Simulation summary

1. Hf<sub>2</sub>AgPdCu<sub>2</sub> in I4/mmm: WC (remark: doubtful: it includes the strain energy of another functional's geometry) enthalpy of mixing ΔH<sub>mix</sub> from the P4/mmm end members HfPdCu and HfAgCu -19.94 meV per atom